Simulation summary

r²SCAN+rVV10 gives one Mo adatom at the triangular-microfaceted B step of the Re(0001) surface (remark: this method missed its lab check on barriers) a hopping barrier on the upper terrace of 0.322 eV, a hopping barrier along the step's foot of 0.302 eV, a barrier for descending the step by a hop, from its upper edge of 1.437 eV, a Ehrlich-Schwoebel barrier by a hop (descent saddle less terrace saddle) of 1.139 eV, a barrier for descending the step by exchange, from its upper edge of 0.946 eV and a Ehrlich-Schwoebel barrier by exchange (descent saddle less terrace saddle) of 0.647 eV.